First-principles data

According to GGA-PBEsol, Al5CoIr4(110) surface in P4/mmm, no. 123 (slab thickness = 6.3 Å) has a density of states within about 0.2 eV of the Fermi level of 0.582 states/eV per atom.
At the GGA-PBEsol level, a Li-on-Ge substitution (site 4 of 4) in SnGe2Te3 in Cm, no. 8 (1 in every 12 substituted) shows a substitution energy of -1.42 eV.
At the PET-MAD-S 1.6 (machine-learned potential) level, a neutral vacancy on the Si sublattice (4-fold site) in Ni2Zr3Si4 in C2/m, no. 12 (27-atom supercell, elemental reference states) shows a formation energy of 2.86 eV.
According to GGA-PBEsol, MgCaSrAsSb(100) surface in Cmc2_1, no. 36 (slab thickness = 4.5 Å) has an ionization potential of 3.45 eV.
According to HSE, Bi substituting for Sb (next to 4 Al) in InAl3P2Sb2 in R3m (1 in 8) has a calculated widest gap near the Fermi level of 1.037 eV and a calculated gap between filled and empty levels of 1.037 eV.
At the r²SCAN level, Nb2WSi3Ge3 in C2 shows a density of states within about 0.4 eV of the Fermi level of 0.297 states/eV per atom, a shear modulus (Hill average) of 140.3 GPa, a Young's modulus (Hill average) of 334.6 GPa, an energy of mixing from Nb2WSi6 and Nb2WGe6 in the C222 structure of 27.62 meV/atom, a Poisson's ratio (Hill average) of 0.192 and a longitudinal speed of sound in a polycrystal of 6.664 km/s.
At the r²SCAN level, In3Mg2Ca3(010) surface in Immm, no. 71 (slab thickness = 7.4 Å) shows a work function of 3.30 eV.
At the GGA-PBEsol level, Sn6CuCo(10-10) surface in R-3, no. 148 (slab thickness = 8.8 Å) shows a mean distance to the nearest neighbour of 2.520 Å, a distance between the film's outermost nuclei of 8.329 Å and a shortest distance between two atoms of 2.405 Å.
According to rVV10, a neutral Ge-on-Sn antisite in SnGe11 in R3 (48-atom cell, Sn-rich) (remark: doubtful: it includes the strain energy of another functional's geometry) has a formation energy of -0.54 eV.
According to GGA-PBEsol, Ir4SnP11 in P1 (far pair) (remark: doubtful) has an interaction energy of the pair (negative for attraction) of -0.120 eV.
At the MS1 level, a neutral Ir vacancy in Fr4IrO4 in C2/m (36-atom cell, from the pure elements) (remark: not the ground state; doubtful: it includes the strain energy of another functional's geometry) shows a formation energy of 4.98 eV.
According to GGA-PBEsol, a Sr-on-Ca substitution in Co4LaCa in F-43m, no. 216 (1 in every 4 substituted) has a lattice constant a of 7.142 Å, a mean distance from the doped site to its 16 nearest neighbours of 3.034 Å and a change in volume per atom of 1.607 %.
At the DFT-LDA level, a neutral vacancy on the S sublattice in Sc2CS in R-3m, no. 166 (calculated in a cell of 28 atoms) shows a density of states within about 0.4 eV of the Fermi level of 0.228 states/eV per atom.
At the r2SCAN+SOC level, a neutral Zn antisite on the Y site in Zn7AuY2 in P-4m2, no. 115 (30-atom supercell, elemental reference states) (remark: doubtful: it includes the strain energy of another functional's geometry) shows a formation energy of 2.95 eV.
At the r²SCAN level, Ag3Pt(311) surface in Pm-3m, no. 221 (slab thickness = 3.6 Å) (remark: doubtful) shows a density of states within about 0.2 eV of the Fermi level of 0.356 states/eV per atom.
According to PET-MAD-S 1.6 (machine-learned potential), Sc6Sb5Te in C2/m, no. 12 has a formation energy of -1.19 eV per atom.
According to DFT-LDA, Ru2CaS4O2 in C2, no. 5 has a calculated band gap of 0.00 eV.
According to PBEsol+DMFT, a neutral vacancy on the Mn sublattice in Bi2Mn2Ca in P-3m1, no. 164 (calculated in a cell of 30 atoms) has a largest lasting moment of a d shell in the paramagnet of 4.754 μB and a largest instantaneous moment of a d shell of 4.782 μB.
According to HSE, an atomically thin sheet of SnPbS2 in P2_1/c, no. 14 (2 monolayers) has an electron affinity of 2.80 eV.
At the r2SCAN+D3(BJ) level, Ta2PtS4Se2 in C2/m, no. 12 shows a mean spacing of the layers of 5.961 Å.
According to GGA-PBEsol, a Cd-on-Cu substitution in CuCoTi2 in Fm-3m, no. 225 (1 in every 8 substituted) has a substitution energy of 1.07 eV.
At the MACE-MPA-0 (machine-learned potential) level, NiPt3Pd8Tl4 in I4/mmm shows a volume of 17.1 Å³ per atom.
According to HSE, a neutral vacancy on the Pt sublattice in Ga6PdPtBa2 in R-3m, no. 166 (40-atom supercell, elemental reference states) (remark: doubtful: it includes the strain energy of another functional's geometry) has a formation energy of 2.96 eV.
According to r²SCAN, CuNi5(101) surface in P4/mmm, no. 123 (slab thickness = 4.8 Å) has a density of states within about 0.2 eV of the Fermi level of 0.729 states/eV per atom, a spin polarisation near the Fermi level of -55.37 % and a largest spin moment on one atom of 0.923 μB.
At the GGA-PBEsol level, orthorhombic antiperovskite Ba3GeO(001) surface (slab thickness = 11.2 Å) shows a surface energy of 0.46 J/m².
At the GGA-PBEsol level, LiKRbAs in P2_1/m, no. 11 shows a shear modulus (Hill average) of 8.57 GPa, a Young's modulus (Hill average) of 21.92 GPa, a Poisson's ratio (Hill average) of 0.280, a longitudinal speed of sound in a polycrystal of 3.196 km/s, a transverse speed of sound in a polycrystal of 1.767 km/s and an elastic Debye temperature of 186.1 K.
At the rVV10 level, a neutral vacancy on the W sublattice in WNb2S5Se in Cm, no. 8 (calculated in a cell of 36 atoms) shows a density of states within about 0.4 eV of the Fermi level of 0.612 states/eV per atom.
According to r²SCAN, the (100) surface of Pt4Pd4Zn in I4/mmm (8.2 Å film) has a surface energy of 2.04 J/m².
According to TPSSh, a W-on-In substitution in InAs (1 in every 16 substituted) (remark: doubtful: the moment doesn't fit the electron count, so bands are partly filled on this k-mesh) has a calculated widest gap near the Fermi level of 0.333 eV, a calculated gap between filled and empty levels of 0.000 eV, a net spin moment of the cell of 1.25 μB and a largest spin moment on one atom of 0.818 μB. Experiment gives undoped InAs (cubic, F-43m) a band gap of 0.36 eV (300 K).
According to HSE, WSr3O6 in P2_1/c, no. 14 has a lattice constant a of 5.814 Å, a lattice constant b of 6.060 Å, a lattice constant c of 10.17 Å and a β of the conventional cell of 124.8 °.
At the r²SCAN level, a neutral vacancy on the Zn sublattice (site 3 of 3) in ordered Cd0.25Zn0.75S0.75Se0.25 in Pmm2, no. 25 (32-atom supercell, elemental reference states) shows a formation energy of 4.46 eV.
At the CAM-B3LYP level, Br substituting for Li in LiLa2FeO6 in R-3 (1 in 4) (remark: not the ground state) shows a calculated gap between filled and empty levels of 4.628 eV, a net spin moment of the cell of 14 μB and a largest spin moment on one atom of 3.338 μB.